hafnium tungsten titanium oxide HfW2TiO8 (Cmmm) by revPBE => average DOS within approximately ±0.4 eV of the Fermi level 0.410 states/eV per atom